Simulation summary

With HSE06, we obtain for oxygen-site selenium (SeO) in monoclinic ZrO2 (oxygen site having 4 zirconium neighbours, mean distance 2.21 Å, excess of spin-up over spin-down worth 1 μB at charge +5 and 0 μB at charge +4) (remark: it has rearranged away from the named sites; one charge is never the lowest (negative U); an unsure charge correction; such values missed their lab check) a reorganization energy in charge state +5, from the optimized geometry of charge state +4 of 0.81 eV, an electron–phonon coupling strength (Huang–Rhys factor) in charge state +5, from the geometry of charge state +4 of 21, an effective phonon frequency ħΩ for charge state +5 in the +5/+4 configuration coordinate diagram of 30 meV, a reorganization energy in charge state +4, from the optimized geometry of charge state +5 of 0.93 eV, an electron–phonon coupling strength (Huang–Rhys factor) in charge state +4, from the geometry of charge state +5 of 23 and an effective phonon frequency ħΩ for charge state +4 in the +5/+4 configuration coordinate diagram of 33 meV. Calculations on Ga2SSe2 monolayer, α-In2Se3 structure, sulfur-gallium-selenium-gallium-selenium from the bottom (reversed form (fourfold metal above) on the polar form's lattice, polar form being the one with its fourfold metal below) with r2SCAN (remark: not checked against measurements) yield an energy relative to the polar form of 30.20 meV per 5-atom cell and a change in electrostatic potential from the vacuum below to the vacuum above of 1.574 V.